Relaxed structures from a DFT study of a vacancy of Pt beside an adatom of H in free-standing monolayer 1T-PtSe2

They can include metastable forms and reference structures, such as a clean host or a free molecule. Learned potentials proposed many of the starting structures, and made any amorphous part.

A slab (HPt24Se50, net moment 1 μB), relaxed in r2SCAN+rVV10:
75
Lattice="18.4222 0 0 -9.2111 15.9541 0 0 0 19" pbc="T T F"
Se 3.801 4.318 8.032
Se 1.86 1.073 8.102
Se 5.5 1.059 8.119
Se 9.211 1.063 8.129
Se 12.917 1.056 8.143
Se 16.543 1.077 8.138
Se -0.01 4.214 8.141
Se 7.381 4.258 8.122
Se 11.046 4.253 8.132
Se 14.685 4.272 8.079
Se -1.848 7.442 8.126
Se 1.837 7.437 8.12
Se 5.537 7.46 8.126
Se 9.212 7.464 8.143
Se 12.888 7.453 8.133
Se -3.689 10.636 8.14
Se -0.002 10.631 8.136
Se 3.686 10.638 8.145
Se -1.85 13.817 8.135
Se 1.847 13.818 8.142
Se 7.385 10.671 8.165
Se 11.032 10.665 8.159
Se -5.538 13.813 8.156
Se 5.533 13.822 8.178
Se 9.204 13.929 8.297
Pt 7.36 0 9.447
Pt 1.853 3.185 9.386
Pt 5.52 3.196 9.432
Pt -0.004 6.363 9.439
Pt 3.689 6.371 9.429
Pt 14.736 6.375 9.448
Pt 9.208 3.188 9.459
Pt 12.894 3.189 9.457
Pt 16.582 3.174 9.48
Pt 7.369 6.383 9.454
Pt 11.052 6.381 9.458
Pt -1.844 9.565 9.457
Pt 1.839 9.561 9.455
Pt 5.527 9.577 9.47
Pt 9.21 9.578 9.488
Pt 12.891 9.576 9.465
Pt -7.37 12.779 9.524
Pt -3.686 12.759 9.471
Pt -0.004 12.759 9.46
Pt 3.679 12.758 9.482
Pt 7.363 12.779 9.537
Pt -5.532 15.949 9.47
Pt 5.522 15.948 9.505
Pt 1.841 15.952 9.459
Se 0.008 0.087 9.61
H -0.737 2.582 10.448
Se 1.84 5.26 10.728
Se 3.653 2.146 10.751
Se 7.35 2.123 10.773
Se 11.05 2.12 10.787
Se 14.725 2.139 10.803
Se -1.846 5.298 10.76
Se 5.525 5.312 10.764
Se 9.208 5.315 10.78
Se 12.895 5.313 10.772
Se -3.688 8.502 10.779
Se -0.002 8.491 10.772
Se 3.679 8.488 10.774
Se 7.364 8.502 10.793
Se 11.056 8.503 10.793
Se -5.528 11.696 10.798
Se -1.842 11.695 10.787
Se 1.834 11.689 10.788
Se 5.52 11.693 10.811
Se -3.688 14.899 10.784
Se -0.009 14.895 10.774
Se 3.673 14.893 10.803
Se 9.212 11.689 10.855
Se -7.212 14.813 10.943
Se 7.211 14.808 10.968

A slab (HPt24Se50, net moment 1 μB), relaxed in HSE06:
75
Lattice="18.4601 0 0 -9.23 15.9869 0 0 0 19" pbc="T T F"
Se 3.825 4.336 8.032
Se 1.841 1.058 8.14
Se 5.513 1.063 8.131
Se 9.234 1.067 8.141
Se 7.405 4.273 8.129
Se 11.073 4.266 8.143
Se 14.715 4.283 8.089
Se -1.847 7.457 8.142
Se 1.845 7.455 8.133
Se 5.556 7.485 8.137
Se 12.92 7.473 8.148
Se 12.947 1.059 8.158
Se 16.596 1.064 8.172
Se -0.008 4.218 8.166
Se 9.238 7.489 8.155
Se -3.693 10.661 8.158
Se 0.001 10.653 8.152
Se 3.697 10.665 8.163
Se 7.405 10.698 8.181
Se 11.057 10.694 8.177
Se -5.547 13.844 8.179
Se -1.851 13.845 8.151
Se 1.855 13.845 8.161
Se 5.546 13.852 8.203
Se 9.224 13.982 8.323
Pt 7.378 0.002 9.436
Pt 1.864 3.194 9.386
Pt 5.544 3.209 9.416
Pt 9.232 3.198 9.446
Pt 12.921 3.198 9.448
Pt 0.001 6.375 9.433
Pt 3.707 6.392 9.414
Pt 7.392 6.402 9.44
Pt 11.079 6.399 9.448
Pt 14.769 6.39 9.44
Pt 1.846 9.582 9.448
Pt 11.077 -0.001 9.451
Pt 16.608 3.181 9.474
Pt -5.54 9.599 9.459
Pt -1.845 9.584 9.451
Pt 5.543 9.601 9.464
Pt 9.233 9.604 9.484
Pt -7.379 12.81 9.526
Pt -3.69 12.787 9.469
Pt -0.001 12.786 9.455
Pt 3.688 12.786 9.483
Pt 7.378 12.809 9.539
Pt -5.539 15.984 9.471
Pt 5.533 15.98 9.509
Se 0.005 0.062 9.615
H -0.765 2.586 10.441
Se 7.372 2.13 10.739
Se 3.678 2.158 10.721
Se -1.849 5.31 10.731
Se 1.859 5.278 10.693
Se 5.545 5.328 10.726
Se 9.231 5.329 10.745
Se 12.924 5.326 10.74
Se -3.693 8.522 10.75
Se 0.002 8.508 10.743
Se 3.693 8.51 10.744
Se -0.008 14.929 10.743
Se 11.073 2.127 10.756
Se 14.75 2.146 10.779
Se 7.384 8.522 10.764
Se 11.082 8.523 10.765
Se -5.539 11.724 10.772
Se -1.843 11.718 10.76
Se 1.838 11.712 10.763
Se 5.538 11.719 10.786
Se 9.233 11.716 10.834
Se -3.69 14.934 10.756
Se 3.678 14.926 10.78
Se -7.206 14.839 10.938
Se 7.205 14.827 10.968

A slab (HPt24Se50, charge +2, net moment 1 μB), relaxed in HSE06:
75
Lattice="18.4601 0 0 -9.23 15.9869 0 0 0 19" pbc="T T F"
Se 16.265 1.267 7.599
H 17.544 0.53 7.652
Se 12.899 1.015 8.139
Se 14.801 4.309 8.141
Se 0.14 4.351 8.114
Se 5.532 13.689 8.113
Se 11.085 4.258 8.241
Se 9.2 1.027 8.305
Se 7.397 4.232 8.292
Se 3.773 4.316 8.284
Se 5.565 7.445 8.272
Se -1.839 7.503 8.253
Se 1.868 7.505 8.273
Se 9.264 7.465 8.292
Se 12.941 7.506 8.306
Se 3.664 10.616 8.273
Se 7.379 10.56 8.283
Se -0.03 10.675 8.311
Se 1.813 13.827 8.252
Se 5.406 1.047 8.423
Se -3.732 10.719 8.365
Se 11.027 10.781 8.423
Se -1.919 13.86 8.364
Se -5.651 13.921 8.516
Se 1.586 1.052 8.678
Se 9.113 14.087 8.677
Pt -1.762 3.141 9.239
Pt 5.628 15.943 9.238
Pt 12.973 3.168 9.445
Pt -3.662 6.374 9.535
Pt 0.021 6.416 9.526
Pt 3.684 12.761 9.525
Pt 1.879 15.971 9.533
Pt 5.555 3.223 9.643
Pt 9.259 3.18 9.578
Pt 1.931 3.336 9.567
Pt 3.719 6.433 9.588
Pt 7.411 6.379 9.58
Pt 11.106 6.378 9.578
Pt 5.519 9.55 9.588
Pt -1.868 9.605 9.609
Pt 1.827 9.603 9.605
Pt 9.217 9.564 9.643
Pt 7.307 12.646 9.566
Pt -0.022 12.802 9.609
Pt 7.357 0.01 9.653
Pt 12.9 9.611 9.653
Pt -3.738 12.816 9.716
Pt 3.603 0.034 9.866
Pt 11.002 12.85 9.865
Se 0.123 1.865 10.409
Se 7.676 14.947 10.407
Se 14.907 2.051 10.593
Se -1.781 5.167 10.727
Se 3.864 14.946 10.726
Se 11.165 2.125 10.816
Se 12.972 5.255 10.817
Se 7.418 2.155 10.93
Se 9.267 5.307 10.875
Se 1.856 5.405 10.877
Se 5.568 5.364 10.906
Se -3.7 8.479 10.891
Se -0.025 8.511 10.891
Se 3.674 8.537 10.91
Se 7.369 8.483 10.906
Se 11.073 8.486 10.93
Se -1.857 11.73 10.941
Se 5.478 11.677 10.877
Se 1.847 11.754 10.891
Se 0.037 14.952 10.889
Se 3.692 2.276 11.022
Se -5.576 11.709 11.02
Se 9.105 11.651 11.022
Se -3.698 14.962 11.02
Se -7.096 14.754 11.401

A slab (HPt24Se50, charge +1), relaxed in HSE06:
75
Lattice="18.4601 0 0 -9.23 15.9869 0 0 0 19" pbc="T T F"
Se 2.185 1.252 7.206
Se 5.532 1.011 7.638
Se -0.106 4.338 7.617
Se 3.649 4.274 7.634
Se -5.52 13.714 7.623
Se 9.27 1.038 7.746
Se 11.078 4.233 7.746
Se 7.376 4.251 7.704
Se 14.71 4.311 7.748
Se 12.908 7.446 7.728
Se -1.86 7.499 7.723
Se 1.853 7.493 7.709
Se 5.541 7.499 7.745
Se 9.211 7.467 7.748
Se -3.66 10.617 7.726
Se 0.039 10.674 7.748
Se -1.809 13.835 7.713
Se 11.094 10.573 7.753
Se 3.75 10.723 7.804
Se 1.937 13.863 7.804
Se 13.097 1.045 7.887
Se 7.461 10.809 7.891
Se 5.687 13.932 8.001
Se 16.929 1.045 8.175
Se 9.375 14.125 8.182
Pt 1.777 3.14 8.779
Pt -5.615 15.944 8.783
Pt 5.49 3.163 8.925
Pt 9.21 3.181 9.032
Pt -1.911 3.334 9.049
Pt -3.704 6.432 9.044
Pt -0.005 6.422 8.991
Pt 3.675 6.369 8.99
Pt 7.366 6.376 9.032
Pt 11.062 6.38 9.035
Pt -5.505 9.552 9.048
Pt -1.812 9.604 9.049
Pt 1.883 9.607 9.046
Pt -3.664 12.76 8.997
Pt 0.038 12.804 9.048
Pt -1.87 15.975 8.994
Pt 11.117 0.012 9.091
Pt 12.92 3.222 9.1
Pt 5.575 9.61 9.092
Pt 9.256 9.566 9.105
Pt -7.291 12.652 9.057
Pt 3.755 12.819 9.162
Pt 14.872 0.044 9.352
Pt 7.48 12.845 9.358
Se -0.108 1.884 9.917
Se -7.646 14.939 9.924
Se 3.573 2.057 10.106
Se 1.801 5.239 10.241
Se -3.786 14.917 10.246
Se 7.315 2.121 10.276
Se 5.499 5.265 10.275
Se 9.206 5.308 10.332
Se -1.842 5.417 10.342
Se 0.041 8.529 10.337
Se 3.716 8.502 10.336
Se -5.452 11.67 10.348
Se -1.815 11.746 10.34
Se 0 14.944 10.338
Se 11.053 2.15 10.377
Se 12.904 5.362 10.36
Se -3.655 8.539 10.36
Se 7.393 8.485 10.379
Se 11.103 8.481 10.363
Se 1.872 11.731 10.377
Se 14.774 2.282 10.493
Se 9.369 11.641 10.5
Se 5.587 11.692 10.465
Se 3.697 14.97 10.463
Se 7.237 14.83 10.897
H 6.22 14.248 11.794

A slab (HPt24Se50, charge +2, net moment 1 μB), relaxed in HSE06:
75
Lattice="18.4601 0 0 -9.23 15.9869 0 0 0 19" pbc="T T F"
Se 2.145 1.238 7.203
Se 5.544 1.032 7.588
Se -0.113 4.345 7.582
Se 3.666 4.285 7.588
Se -5.523 13.717 7.582
Se 9.275 1.04 7.719
Se 11.084 4.24 7.714
Se 7.381 4.261 7.668
Se 14.717 4.318 7.724
Se -1.85 7.511 7.701
Se 1.853 7.507 7.68
Se 5.538 7.512 7.719
Se 9.214 7.479 7.714
Se 12.914 7.456 7.696
Se -3.651 10.629 7.701
Se 11.098 10.586 7.724
Se 0.047 10.685 7.734
Se -1.802 13.837 7.68
Se 3.751 10.736 7.788
Se 1.943 13.867 7.789
Se 13.097 1.048 7.87
Se 7.456 10.819 7.87
Se 5.683 13.939 7.991
Se 16.925 1.052 8.169
Se 9.374 14.131 8.169
Pt 1.78 3.141 8.739
Pt -5.619 15.957 8.738
Pt 5.501 3.176 8.895
Pt 9.217 3.19 8.999
Pt -1.911 3.345 9.031
Pt -3.701 6.442 9.017
Pt -0.003 6.428 8.964
Pt 3.679 6.382 8.957
Pt 7.371 6.387 8.999
Pt 11.067 6.389 9.001
Pt -5.501 9.56 9.017
Pt -1.809 9.613 9.028
Pt 1.887 9.615 9.031
Pt -7.288 12.659 9.031
Pt -3.664 12.77 8.964
Pt 0.04 12.813 9.031
Pt -1.863 15.982 8.957
Pt 11.12 0.021 9.073
Pt 12.923 3.232 9.075
Pt 5.578 9.62 9.072
Pt 9.261 9.576 9.074
Pt 3.755 12.826 9.154
Pt 14.869 0.05 9.342
Pt 7.478 12.851 9.342
Se -0.11 1.895 9.917
Se -7.644 14.944 9.917
Se 3.585 2.07 10.09
Se 7.321 2.132 10.245
Se 1.805 5.209 10.185
Se 5.507 5.274 10.245
Se -3.816 14.945 10.185
Se 9.21 5.317 10.296
Se -1.842 5.427 10.321
Se 12.905 5.374 10.331
Se -3.656 8.547 10.335
Se 0.044 8.528 10.317
Se 3.721 8.488 10.304
Se 11.107 8.489 10.331
Se -5.45 11.678 10.321
Se -1.823 11.76 10.317
Se -0.018 14.965 10.304
Se 11.055 2.165 10.352
Se 7.403 8.491 10.352
Se 1.87 11.737 10.366
Se 14.773 2.297 10.479
Se 9.376 11.645 10.478
Se 5.592 11.697 10.453
Se 3.696 14.981 10.453
Se 7.235 14.835 10.888
H 6.228 14.254 11.797

A slab (HPt24Se50, net moment 1 μB), relaxed in HSE06:
75
Lattice="18.4601 0 0 -9.23 15.9869 0 0 0 19" pbc="T T F"
Se 9.236 1.074 7.645
Se 16.472 1.086 7.582
Se 0.02 4.22 7.638
Se 3.694 4.221 7.64
Se 7.397 4.265 7.645
Se -1.838 7.44 7.645
Se 1.846 7.452 7.621
Se 5.54 7.455 7.637
Se 9.239 7.478 7.649
Se -0.003 10.655 7.641
Se 3.686 10.662 7.648
Se 9.184 13.796 7.62
Se 5.528 1.061 7.68
Se 12.961 1.056 7.672
Se 14.778 4.248 7.654
Se 11.09 4.266 7.653
Se 12.933 7.474 7.661
Se -3.7 10.673 7.653
Se 7.39 10.703 7.673
Se 11.073 10.691 7.663
Se 1.848 13.849 7.66
Se -5.534 13.915 7.69
Se -1.843 13.859 7.659
Se 5.523 13.852 7.698
Se 0.192 0.117 8.676
Pt 0.012 6.377 8.941
Pt 3.691 6.382 8.933
Pt 7.391 6.4 8.943
Pt -1.85 9.584 8.937
Pt 1.842 9.58 8.938
Pt 5.539 9.586 8.94
Pt 3.724 0.028 9.012
Pt 7.398 -0.001 8.966
Pt 11.076 0.001 8.952
Pt -1.833 3.174 8.95
Pt 1.862 3.236 9.007
Pt 5.548 3.198 8.96
Pt 9.238 3.202 8.953
Pt 12.93 3.196 8.961
Pt -3.684 6.388 8.954
Pt 11.083 6.404 8.953
Pt -5.541 9.613 8.961
Pt 9.233 9.609 8.96
Pt -7.393 12.833 8.963
Pt -3.686 12.806 8.971
Pt -0.003 12.783 8.955
Pt 3.677 12.777 8.978
Pt 7.36 12.789 9.021
Pt 5.514 15.973 9.022
Se -1.827 5.305 10.247
Se 1.856 5.34 10.237
Se 5.543 5.34 10.246
Se 9.233 5.338 10.249
Se 0.001 8.514 10.24
Se 3.691 8.516 10.237
Se 7.383 8.529 10.25
Se 7.395 2.136 10.258
Se 11.079 2.13 10.258
Se 14.775 2.142 10.283
Se 0.055 2.229 10.292
Se 3.694 2.151 10.266
Se 12.926 5.331 10.254
Se -3.691 8.529 10.25
Se 11.074 8.538 10.255
Se -1.841 11.704 10.254
Se 1.829 11.698 10.262
Se 5.512 11.686 10.282
Se 9.239 11.732 10.285
Se -5.553 11.762 10.257
Se 0.015 14.913 10.261
Se 3.651 14.908 10.292
Se -7.315 14.966 10.271
Se -3.551 14.859 10.352
Se 7.195 14.814 10.492
H 6.19 14.233 11.418

A slab (HPt24Se50, charge -1, net moment 2 μB), relaxed in HSE06:
75
Lattice="18.4601 0 0 -9.23 15.9869 0 0 0 19" pbc="T T F"
Se 16.342 1.211 7.566
Se 9.227 13.543 7.575
Se 5.521 13.838 7.727
Se 5.516 1.075 7.816
Se 9.228 1.072 7.777
Se 12.921 1.06 7.762
Se 0.031 4.236 7.811
Se 3.698 4.235 7.814
Se 7.384 4.257 7.8
Se 11.084 4.266 7.789
Se 14.792 4.256 7.793
Se -1.848 7.443 7.8
Se 1.851 7.443 7.782
Se 5.55 7.448 7.778
Se 9.242 7.457 7.791
Se 12.931 7.461 7.805
Se -0.006 10.649 7.767
Se 3.693 10.639 7.761
Se 7.384 10.65 7.765
Se -3.703 10.656 7.801
Se 11.087 10.673 7.797
Se -5.543 13.885 7.815
Se -1.856 13.858 7.782
Se 1.835 13.855 7.76
Se 1.671 0.962 8.109
Pt 7.371 12.765 9.032
Pt 5.517 15.978 9.029
Pt 7.386 -0.001 9.089
Pt 5.546 3.196 9.122
Pt 9.238 3.195 9.092
Pt 12.935 3.187 9.074
Pt 16.636 3.154 9.075
Pt -3.682 6.382 9.107
Pt 0.007 6.381 9.095
Pt 3.698 6.389 9.09
Pt 7.392 6.394 9.092
Pt 11.085 6.393 9.1
Pt -5.538 9.597 9.11
Pt -1.847 9.585 9.086
Pt 1.844 9.583 9.07
Pt 5.54 9.586 9.072
Pt 9.233 9.598 9.077
Pt -3.696 12.793 9.097
Pt -0.004 12.784 9.07
Pt 3.685 12.779 9.051
Pt 11.055 12.82 9.083
Pt 1.847 15.983 9.069
Pt 1.855 3.2 9.163
Pt -5.53 15.983 9.167
Se 7.402 14.925 10.286
Se 7.403 2.123 10.403
Se 11.089 2.119 10.378
Se 14.78 2.096 10.352
Se 0.001 2.187 10.422
Se -1.823 5.31 10.412
Se 5.546 5.341 10.404
Se 9.236 5.325 10.399
Se 12.931 5.312 10.393
Se 1.859 5.36 10.415
Se -3.673 8.53 10.422
Se 0.003 8.525 10.383
Se 3.685 8.527 10.384
Se 7.385 8.533 10.381
Se 11.072 8.532 10.395
Se -5.536 11.741 10.417
Se -1.84 11.718 10.384
Se 1.842 11.716 10.365
Se 5.516 11.723 10.373
Se 9.209 11.741 10.358
Se -7.328 14.881 10.43
Se -3.655 14.908 10.417
Se 0.001 14.907 10.382
Se 3.686 14.894 10.371
Se 3.715 2.14 10.456
H 6.594 14.46 11.434

A slab (HPt24Se50, charge -1), relaxed in HSE06:
75
Lattice="18.4601 0 0 -9.23 15.9869 0 0 0 19" pbc="T T F"
Se 2.185 1.185 7.344
Se 5.615 1.074 7.634
Se -0.074 4.306 7.645
Se 9.32 1.082 7.726
Se 3.659 4.254 7.684
Se 7.408 4.272 7.724
Se 14.729 4.31 7.744
Se -1.874 7.496 7.718
Se 1.843 7.471 7.72
Se 12.896 7.48 7.74
Se -3.706 10.665 7.725
Se 0.011 10.676 7.724
Se -5.567 13.83 7.697
Se -1.816 13.869 7.701
Se 13.107 1.064 7.849
Se 11.103 4.264 7.765
Se 5.526 7.46 7.76
Se 9.215 7.472 7.768
Se 3.714 10.688 7.797
Se 7.377 10.703 7.841
Se 11.049 10.651 7.76
Se 9.142 13.71 7.772
Se 1.909 13.875 7.763
Se 5.606 13.889 7.905
Se 17.006 0.996 8.139
Pt 1.793 3.121 8.845
Pt 3.725 0.007 8.896
Pt 7.421 0.011 8.992
Pt 5.524 3.189 8.964
Pt 9.243 3.202 9.044
Pt -1.881 3.289 9.04
Pt -3.708 6.44 9.045
Pt -0.019 6.409 8.995
Pt 3.66 6.358 9.021
Pt -5.544 9.617 9.048
Pt -1.847 9.62 9.026
Pt 1.846 9.596 9.04
Pt -3.692 12.811 8.997
Pt 0.02 12.808 9.025
Pt 11.143 0.017 9.064
Pt 12.946 3.222 9.097
Pt 7.372 6.387 9.055
Pt 11.07 6.409 9.059
Pt 5.526 9.573 9.098
Pt 9.226 9.596 9.091
Pt -7.397 12.818 9.05
Pt 3.713 12.802 9.124
Pt 7.374 12.743 9.222
Pt 14.898 0.01 9.262
Se -0.087 1.802 9.915
Se 3.633 2.11 10.182
Se 7.363 2.134 10.289
Se 1.778 5.245 10.274
Se 5.503 5.295 10.316
Se -1.85 5.394 10.339
Se -0.003 8.531 10.323
Se -3.68 8.567 10.349
Se -5.51 11.758 10.332
Se -1.836 11.758 10.313
Se -7.233 14.936 10.322
Se -3.683 14.947 10.275
Se 0.043 14.938 10.326
Se 11.086 2.144 10.372
Se 9.22 5.328 10.357
Se 12.919 5.367 10.365
Se 3.651 8.487 10.364
Se 7.369 8.501 10.389
Se 11.085 8.537 10.361
Se 1.833 11.722 10.36
Se 9.284 11.711 10.415
Se 3.729 14.952 10.408
Se 14.806 2.226 10.45
Se 5.48 11.655 10.479
Se 7.319 14.769 10.698
H 6.321 14.248 11.656

A slab (HPt24Se50, net moment 1 μB), relaxed in HSE06:
75
Lattice="18.4601 0 0 -9.23 15.9869 0 0 0 19" pbc="T T F"
Se 2.158 1.291 7.283
Se 3.699 4.308 7.643
Se -5.523 13.746 7.629
Se 5.526 1.033 7.661
Se 9.245 1.052 7.748
Se -0.06 4.298 7.666
Se 7.394 4.27 7.714
Se 12.925 7.435 7.734
Se -1.845 7.471 7.723
Se 1.873 7.491 7.705
Se 5.574 7.518 7.738
Se -3.662 10.616 7.716
Se 11.104 10.587 7.745
Se 0.035 10.667 7.732
Se -1.821 13.843 7.71
Se 11.082 4.24 7.758
Se 14.732 4.273 7.757
Se 9.235 7.477 7.755
Se 3.751 10.714 7.779
Se 1.912 13.862 7.796
Se 13.015 1.044 7.858
Se 7.474 10.816 7.865
Se 5.642 13.913 7.944
Se 16.678 1.037 7.992
Se 9.382 14.175 8.154
Pt -5.618 15.965 8.814
Pt 1.83 3.191 8.858
Pt 5.513 3.18 8.948
Pt 9.217 3.189 9.042
Pt -3.681 6.403 9.045
Pt 0.017 6.41 8.996
Pt 3.708 6.403 8.996
Pt 7.387 6.394 9.038
Pt 11.08 6.382 9.046
Pt -5.499 9.553 9.042
Pt -1.812 9.592 9.033
Pt 1.884 9.608 9.034
Pt -7.299 12.682 9.042
Pt -3.672 12.764 8.99
Pt 0.023 12.798 9.039
Pt -1.88 15.978 9.003
Pt 11.082 0.007 9.09
Pt 12.922 3.207 9.097
Pt -1.862 3.257 9.058
Pt 5.588 9.631 9.075
Pt 9.266 9.586 9.096
Pt 3.736 12.812 9.137
Pt 14.79 0.031 9.275
Pt 7.473 12.876 9.301
Se -7.672 14.967 9.915
Se 0.016 2.078 10.118
Se 3.622 2.075 10.151
Se 7.332 2.12 10.296
Se 1.849 5.3 10.269
Se 5.524 5.292 10.285
Se 9.221 5.317 10.344
Se -1.813 5.387 10.341
Se -3.648 8.527 10.349
Se 0.044 8.53 10.323
Se 3.73 8.54 10.333
Se -5.462 11.678 10.337
Se -1.827 11.733 10.325
Se -3.788 14.91 10.256
Se -0.027 14.926 10.345
Se 11.049 2.14 10.382
Se 12.926 5.348 10.36
Se 7.404 8.512 10.374
Se 11.111 8.495 10.361
Se 1.857 11.725 10.365
Se 5.591 11.723 10.43
Se 14.78 2.23 10.452
Se 9.354 11.678 10.469
Se 3.644 14.936 10.469
Se 7.227 14.895 10.782
H 6.249 14.299 11.717

A slab (HPt24Se50, charge -2, net moment 1 μB), relaxed in HSE06:
75
Lattice="18.4601 0 0 -9.23 15.9869 0 0 0 19" pbc="T T F"
Se 16.33 1.183 7.539
Se 9.265 13.638 7.745
Se 12.917 1.048 7.773
Se 5.484 1.072 7.836
Se 9.219 1.075 7.788
Se 0.03 4.26 7.762
Se 3.73 4.275 7.801
Se 7.381 4.255 7.825
Se 11.064 4.255 7.804
Se 14.763 4.263 7.769
Se 9.236 7.449 7.824
Se 12.917 7.433 7.804
Se -1.861 7.451 7.785
Se 1.862 7.46 7.775
Se 5.564 7.461 7.799
Se 3.703 10.648 7.782
Se 11.079 10.63 7.829
Se -3.715 10.656 7.826
Se -0.009 10.655 7.772
Se 7.401 10.663 7.825
Se 5.54 13.826 7.773
Se -1.879 13.859 7.807
Se 1.834 13.856 7.775
Se -5.583 13.867 7.898
Se 1.695 1.01 8.062
Pt 16.632 3.158 9.009
Pt 5.518 15.976 9.045
Pt 1.865 3.231 9.104
Pt 5.53 3.196 9.137
Pt 9.226 3.187 9.117
Pt 12.93 3.181 9.073
Pt 0.006 6.39 9.068
Pt 3.701 6.407 9.097
Pt 7.387 6.389 9.122
Pt 11.08 6.379 9.12
Pt 14.778 6.372 9.099
Pt -1.848 9.584 9.09
Pt 1.844 9.591 9.077
Pt 5.543 9.592 9.104
Pt 9.232 9.582 9.129
Pt 12.93 9.567 9.132
Pt -3.71 12.787 9.138
Pt -0.012 12.786 9.081
Pt 3.685 12.782 9.078
Pt 7.381 12.771 9.113
Pt -1.87 15.981 9.11
Pt 1.837 15.981 9.084
Pt 11.083 12.75 9.18
Pt -5.596 15.979 9.21
Se 0.024 2.032 10.206
Se 14.8 2.112 10.328
Se 7.391 14.935 10.337
Se 7.382 2.114 10.423
Se 11.087 2.113 10.392
Se 3.673 2.161 10.448
Se -1.807 5.293 10.377
Se 5.53 5.342 10.423
Se 9.229 5.316 10.429
Se 12.94 5.3 10.395
Se 1.845 5.376 10.4
Se -3.657 8.507 10.429
Se 0.003 8.522 10.377
Se 3.676 8.539 10.401
Se 7.371 8.522 10.424
Se 11.082 8.507 10.425
Se -1.834 11.71 10.4
Se 1.832 11.72 10.378
Se 5.499 11.718 10.418
Se 9.211 11.711 10.43
Se -3.691 14.916 10.437
Se -0.013 14.905 10.397
Se 3.678 14.899 10.394
Se -5.509 11.683 10.467
Se -7.16 14.724 10.668
H 6.534 14.489 11.461

A slab (HPt24Se50, charge -1), relaxed in HSE06:
75
Lattice="18.4601 0 0 -9.23 15.9869 0 0 0 19" pbc="T T F"
Se 16.42 1.096 7.614
Se 9.158 13.678 7.615
Se 5.537 1.095 7.72
Se 9.24 1.088 7.694
Se 12.95 1.064 7.723
Se 0.048 4.201 7.698
Se 14.787 4.248 7.712
Se 3.715 4.251 7.719
Se 7.414 4.283 7.706
Se 11.099 4.276 7.713
Se -1.842 7.435 7.681
Se 1.861 7.447 7.679
Se 5.56 7.461 7.693
Se 9.251 7.477 7.713
Se 12.939 7.473 7.721
Se -3.714 10.678 7.681
Se -0.006 10.657 7.668
Se 3.691 10.661 7.7
Se 7.394 10.686 7.722
Se 11.071 10.685 7.712
Se -5.569 13.932 7.698
Se -1.852 13.879 7.68
Se 1.846 13.856 7.701
Se 5.515 13.844 7.751
Se 0.062 0.039 8.79
Pt 7.394 0.013 9
Pt 11.071 0.002 9.003
Pt -1.822 3.164 8.994
Pt 5.564 3.215 9.022
Pt 9.249 3.209 9.011
Pt 12.939 3.199 9.017
Pt -3.671 6.386 9.01
Pt 0.025 6.363 8.98
Pt 3.706 6.4 8.999
Pt 7.402 6.408 9.01
Pt 11.095 6.408 9.019
Pt -5.537 9.619 9.01
Pt -1.856 9.589 8.96
Pt 1.836 9.582 8.98
Pt 5.535 9.59 9.002
Pt 9.238 9.61 9.017
Pt -7.403 12.831 8.995
Pt -3.709 12.831 8.98
Pt -0.016 12.789 8.98
Pt 3.666 12.777 9.03
Pt 3.739 0.063 9.055
Pt 1.922 3.21 9.053
Pt 7.347 12.763 9.066
Pt 5.494 15.972 9.066
Se 0.083 2.147 10.283
Se 3.718 2.15 10.31
Se 7.41 2.137 10.314
Se 11.085 2.129 10.314
Se 14.78 2.137 10.331
Se -1.804 5.298 10.292
Se 9.245 5.34 10.317
Se 12.94 5.33 10.317
Se 1.864 5.42 10.343
Se 5.553 5.353 10.314
Se -3.678 8.537 10.295
Se -0.016 8.527 10.269
Se 3.679 8.535 10.299
Se 7.384 8.539 10.313
Se 11.084 8.545 10.317
Se -1.856 11.713 10.269
Se 1.807 11.703 10.299
Se 5.488 11.685 10.349
Se 9.238 11.734 10.33
Se -5.546 11.779 10.292
Se -3.607 14.895 10.344
Se -0.001 14.909 10.301
Se -7.332 14.99 10.282
Se 3.631 14.9 10.35
Se 7.157 14.792 10.541
H 6.086 14.172 11.386

A slab (HPt24Se50, charge +2, net moment 1 μB), relaxed in r2SCAN+rVV10:
75
Lattice="18.4222 0 0 -9.2111 15.9541 0 0 0 19" pbc="T T F"
Se 2.15 1.242 7.185
Se 5.532 1.031 7.57
Se -0.115 4.332 7.56
Se 3.66 4.276 7.57
Se -5.517 13.689 7.56
Se 9.256 1.039 7.701
Se 11.059 4.229 7.699
Se 7.365 4.252 7.653
Se 14.684 4.306 7.708
Se 12.884 7.439 7.68
Se -1.849 7.494 7.68
Se 1.848 7.489 7.655
Se 5.528 7.496 7.701
Se 9.192 7.463 7.699
Se -3.646 10.606 7.68
Se 11.072 10.564 7.708
Se 0.046 10.663 7.71
Se -1.802 13.81 7.656
Se 3.744 10.713 7.765
Se 1.939 13.84 7.765
Se 13.072 1.047 7.853
Se 7.442 10.797 7.853
Se 5.671 13.91 7.973
Se 16.883 1.037 8.164
Se 9.34 14.102 8.164
Pt 1.77 3.129 8.739
Pt -5.616 15.923 8.739
Pt 5.485 3.167 8.899
Pt 9.196 3.181 9.006
Pt -1.908 3.335 9.034
Pt -3.695 6.428 9.021
Pt -0.005 6.412 8.963
Pt 3.668 6.367 8.958
Pt 7.353 6.373 9.006
Pt 11.041 6.375 9.008
Pt -5.492 9.54 9.021
Pt -1.806 9.593 9.028
Pt 1.883 9.593 9.028
Pt -7.277 12.633 9.034
Pt -3.66 12.744 8.963
Pt 0.038 12.788 9.028
Pt -1.863 15.948 8.958
Pt 11.097 0.02 9.074
Pt 12.895 3.224 9.081
Pt 5.567 9.6 9.074
Pt 9.24 9.556 9.081
Pt 3.746 12.799 9.155
Pt 14.839 0.05 9.348
Pt 7.463 12.825 9.348
Se -0.099 1.889 9.929
Se -7.625 14.924 9.929
Se 3.573 2.063 10.116
Se 1.798 5.197 10.208
Se -3.811 14.913 10.208
Se 7.303 2.124 10.273
Se 5.491 5.262 10.273
Se 9.188 5.305 10.325
Se -1.837 5.414 10.343
Se 0.043 8.508 10.337
Se 3.711 8.471 10.326
Se -5.441 11.656 10.343
Se -1.821 11.738 10.337
Se -0.02 14.933 10.326
Se 11.031 2.158 10.38
Se 12.877 5.363 10.358
Se -3.648 8.53 10.358
Se 7.384 8.474 10.38
Se 11.083 8.47 10.358
Se 1.861 11.711 10.385
Se 14.742 2.291 10.507
Se 9.355 11.621 10.507
Se 5.573 11.668 10.477
Se 3.68 14.947 10.477
Se 7.236 14.814 10.903
H 6.229 14.232 11.815
